DFT results

Zn$_2$Si$_2$SbAs$_3$ (space group No. 5), Tb incorporated on the Zn sublattice ($\mathrm{Tb_{Zn}}$)
functional: r2SCAN with HSE06 band edges
remark: 4f levels left out
transition level above valence band (+1/0): 1.16 eV
transition level below conduction band (+1/0): 0.22 eV
transition level above valence band (0/-1): 1.34 eV
transition level below conduction band (0/-1): 0.04 eV

InAsF$_6$ (space group No. 148), F vacancy defect ($\mathrm{Vac_{F}}$)
functional: HSE06
remark: further charges may be stable
transition level above valence band (+1/0): 1.28 eV
transition level below conduction band (+1/0): 3.50 eV
transition level above valence band (0/-1): 1.83 eV
transition level below conduction band (0/-1): 2.95 eV